First-principles data

When intermetallic WPt₂Ni (I4/mmm, tetragonal) is calculated with PET-OMat-S (machine-learned potential), the enthalpy of formation is -0.25 eV/atom.
We ran MACE-MPA-0 (machine-learned potential) on Ag2TlPBr6 (R-3) and found that its enthalpy of formation is -0.54 eV/atom.